formula; space group; case; theory; D(E) averaged from about 0.4 eV below to about 0.4 eV above EF [states/eV per atom]
tetragonal SnTe2 (tin ditelluride); I4/mmm; Sb_Sn, 1 out of 10; N12; 0.553